DFT results

## decomposition of adsorbed CH3OH to adsorbed CH3 and adsorbed OH on the Ir(111) surface
rev-vdW-DF2 results
remark: this method missed its lab check
activation barrier from the adsorbed reactant: 2.15 eV
energy of the transition state relative to the gas-phase reactant: 1.44 eV

## one Ti atom filling a monovacancy 4.2 Å beneath the Ru(0001) surface
BEEF-vdW on rescaled rev-vdW-DF2 geometries results
remark: the same calculation in rev-vdW-DF2 missed its lab check on pure metals
substitution energy (Ti taken from solid Ti, Ru returned to solid Ru): -0.98 eV

## O vacancy in W(110)/a-SiO2/W(110) with Δn_O = +1.8 nm⁻², interface #1, 1.7 Å from the electrode's outermost atomic layer, first shell of 1 Si and 2 W, 8.8×10¹³/cm²
DFT (PBEsol) results
remark: one site in one model
number of Bader electrons that the electrode gains from the defect: 0.39

## am-SiO2 with a surface OH concentration of 4.1 per nm², N atom (bonded to 3 C; one of 2 alike) of intact adsorbed 1,3-dimethylimidazol-2-ylidene, θ = 0.69 nm⁻²
HSE06 ΔSCF on r2SCAN+rVV10 geometries results
remark: its lab check passed, but had no case like this; one small patch, and a learned potential made the glass; the surface is metastable, as it has a lower form; at best metastable, as a reacted form is lower
core-level N 1s binding energy (from the vacuum level of the adsorbate-free surface, calibrated to one measured line): 407.28 eV